Computed values

Compound & Symmetry & Functional & Remark & Energy of mixing from Y2C3N6 and Y2Si3N6 in the C2/m structure [meV/atom] \\
\hline
monoclinic Y₂SiC₂N₆ & C2/m & SG4 & doubtful: it includes the strain energy of another functional's geometry & 273.5 \\
orthorhombic Y₂Si₂CN₆ & Immm & GGA-PBEsol & doubtful: the cell and its end members may not have kept one structure & 230.4 \\